Simulation summary

At the PBE0-D3(BJ)//ωB97X-D3(BJ) level, gaseous Si(SiMe3)F3 (name: trifluoro(trimethylsilyl)silane) (remark: not checked against measurements; the ion is at best metastable; a dipole-bound anion wouldn't show in this basis) shows an adiabatic electron affinity of -0.38 eV.

According to PBE0-D3(BJ)//ωB97X-D3(BJ), gaseous Ge(OH)(dmamp) (name: (1-dimethylamino-2-methyl-2-propoxo)(hydroxo)germanium) (remark: not checked against measurements; the ion is at best metastable; a dipole-bound anion wouldn't show in this basis) has an adiabatic electron affinity (the anion is rearranged) of -0.25 eV.

According to r2SCAN-D4//ωB97X-D3(BJ), gaseous B(CF3)2 (name: bis(trifluoromethyl)boron) (remark: not checked against measurements; a ground state's spin is unsure) has an adiabatic electron affinity of 2.29 eV and an anion vertical detachment energy of 2.59 eV.

At the ωB97M-V//ωB97X-D3(BJ) level, gaseous TiCl4(PH3) (name: tetrachloro(phosphine)titanium) (remark: not checked against measurements; far from the other functionals) shows an adiabatic electron affinity of 3.05 eV and an anion vertical detachment energy of 3.43 eV.

According to B2GP-PLYP-D3(BJ)//ωB97X-D3(BJ), gaseous MnMe(CO)4 (name: tetracarbonyl(methyl)manganese) (remark: not checked against measurements; spin-contaminated) has an adiabatic electron affinity of 1.82 eV and an anion vertical detachment energy of 2.09 eV.

At the ωB97M-V//ωB97X-D3(BJ) level, gaseous GeMe(tBu) (name: (tert-butyl)(methyl)germanium) (remark: not checked against measurements) shows an adiabatic electron affinity of 0.67 eV.

According to PBE0-D3(BJ)//ωB97X-D3(BJ), gaseous RhBr4 (name: rhodium tetrabromide) (remark: not checked against measurements; a ground state's spin is unsure) has an adiabatic electron affinity of 4.40 eV and an anion vertical detachment energy of 4.69 eV.

At the PBE0-D3(BJ)//ωB97X-D3(BJ) level, gaseous YCp3 (name: tris(cyclopentadienyl)yttrium) (remark: not checked against measurements; more diffuse functions might bind the anion more) shows an adiabatic electron affinity of 0.35 eV and an anion vertical detachment energy of 0.30 eV.

According to ωB97M-V//ωB97X-D3(BJ), gaseous CH3CHCHO (remark: not checked against measurements) has an adiabatic electron affinity of 1.52 eV.

At the r2SCAN-D4//ωB97X-D3(BJ) level, gaseous Mo(NtBu)Br2 (name: dibromo(tert-butylimido)molybdenum) (remark: not checked against measurements; a ground state's spin is unsure) shows an adiabatic electron affinity of 1.54 eV and an anion vertical detachment energy of 2.13 eV.

According to B2GP-PLYP-D3(BJ)//ωB97X-D3(BJ), gaseous Al(vinyl) (name: vinylaluminium) (remark: not checked against measurements; more diffuse functions might bind the anion more; the ion is at best metastable) has an adiabatic electron affinity of 0.07 eV and an anion vertical detachment energy of 0.09 eV.

According to PBE0-D3(BJ)//ωB97X-D3(BJ), gaseous AlMe2F (name: fluorodimethylaluminium) (remark: not checked against measurements; the ion is at best metastable) has an adiabatic electron affinity of 0.17 eV and an anion vertical detachment energy of 0.96 eV.

According to r2SCAN-D4//ωB97X-D3(BJ), gaseous SiBr(NMe2)3 (name: bromotris(dimethylamino)silane) (remark: not checked against measurements; the ion is at best metastable; a dipole-bound anion wouldn't show in this basis) has an adiabatic electron affinity of -0.46 eV.

According to r2SCAN-D4//ωB97X-D3(BJ), gaseous SF5 (name: sulfur pentafluoride) (remark: this method's mean absolute error is over its lab check's limit) has an adiabatic electron affinity of 3.87 eV.

According to ωB97M-V//ωB97X-D3(BJ), gaseous SbH(SiH3) (name: hydrido(silyl)antimony) (remark: not checked against measurements) has an adiabatic electron affinity of 1.72 eV.

At the CCSD(T)//ωB97X-D3(BJ) level, gaseous As4 (name: tetraarsenic) (remark: not checked against measurements) shows an adiabatic electron affinity of 0.46 eV and an anion vertical detachment energy of 1.25 eV.

At the PBE0-D3(BJ)//ωB97X-D3(BJ) level, gaseous AcOMe (name: methyl acetate) (remark: not checked against measurements; the ion is at best metastable) shows an adiabatic electron affinity (the anion is in loosely held pieces) of -0.33 eV and an anion vertical detachment energy (the anion is in loosely held pieces) of 3.67 eV.

According to PBE0-D3(BJ)//ωB97X-D3(BJ), gaseous BH(NEtMe) (name: (ethylmethylamido)hydridoboron) (remark: not checked against measurements; the ion is at best metastable) has an adiabatic electron affinity of -0.21 eV and an anion vertical detachment energy of 0.04 eV.

According to ωB97M-V//ωB97X-D3(BJ), gaseous CF3CFCH (remark: not checked against measurements) has an adiabatic electron affinity of 2.34 eV.

At the ωB97M-V//ωB97X-D3(BJ) level, gaseous SiCl3Br (name: bromotrichlorosilane) (remark: not checked against measurements) shows an adiabatic electron affinity of 0.88 eV and an anion vertical detachment energy of 2.83 eV.

According to B2GP-PLYP-D3(BJ)//ωB97X-D3(BJ), gaseous P(OH)2 (name: dihydroxophosphorus) (remark: not checked against measurements; a ground state's spin is unsure) has an adiabatic electron affinity (the anion is in loosely held pieces) of 0.65 eV and an anion vertical detachment energy (the anion is in loosely held pieces) of 1.76 eV.

According to B2GP-PLYP-D3(BJ)//ωB97X-D3(BJ), gaseous ZrBr3 (name: zirconium tribromide) (remark: not checked against measurements; a ground state's spin is unsure) has an adiabatic electron affinity of 1.41 eV and an anion vertical detachment energy of 1.67 eV.

According to ωB97M-V//ωB97X-D3(BJ), gaseous MoO(acac)2 (name: bis(acetylacetonato)oxomolybdenum) (remark: not checked against measurements; a ground state's spin is unsure) has an adiabatic electron affinity of 0.27 eV and an anion vertical detachment energy of 1.50 eV.

According to B2GP-PLYP-D3(BJ)//ωB97X-D3(BJ), gaseous Ru(CNMe) (name: (methyl isocyanide)ruthenium) (remark: not checked against measurements; spin-contaminated) has an adiabatic electron affinity of 0.70 eV and an anion vertical detachment energy of 0.85 eV.

According to B2GP-PLYP-D3(BJ)//ωB97X-D3(BJ), gaseous Al(tBu)3 (name: tris(tert-butyl)aluminium) (remark: not checked against measurements) has an adiabatic electron affinity of 0.33 eV and an anion vertical detachment energy of 0.95 eV.

At the PBE0-D3(BJ)//ωB97X-D3(BJ) level, gaseous SeOBr (name: bromooxoselenium) (remark: not checked against measurements; a ground state's spin is unsure) shows an adiabatic electron affinity of 2.16 eV and an anion vertical detachment energy of 3.88 eV.

According to ωB97M-V//ωB97X-D3(BJ), gaseous ZrCpBr2 (name: dibromo(cyclopentadienyl)zirconium) (remark: not checked against measurements; a ground state's spin is unsure) has an adiabatic electron affinity of 1.12 eV and an anion vertical detachment energy of 1.28 eV.

At the B2GP-PLYP-D3(BJ)//ωB97X-D3(BJ) level, gaseous Hf(OMe)3(SMe) (name: (methanethiolato)trimethoxohafnium) (remark: not checked against measurements; the ion is at best metastable; a dipole-bound anion wouldn't show in this basis) shows an adiabatic electron affinity of -0.42 eV.

According to ωB97M-V//ωB97X-D3(BJ), gaseous CF3CF2CF2CF2CF2 (remark: not checked against measurements) has an adiabatic electron affinity of 2.18 eV.

At the ωB97M-V//ωB97X-D3(BJ) level, gaseous ZrCl(NH2)3 (name: triamidochlorozirconium) (remark: not checked against measurements; the ion is at best metastable; a dipole-bound anion wouldn't show in this basis) shows an adiabatic electron affinity of -0.09 eV.

At the r2SCAN-D4//ωB97X-D3(BJ) level, gaseous AlH2(tBu) (name: (tert-butyl)dihydridoaluminium) (remark: not checked against measurements) shows an adiabatic electron affinity of 0.57 eV and an anion vertical detachment energy of 1.19 eV.

According to ωB97M-V//ωB97X-D3(BJ), gaseous TaMe2 (name: dimethyltantalum) (remark: not checked against measurements; a ground state's spin is unsure) has an adiabatic electron affinity of 0.46 eV.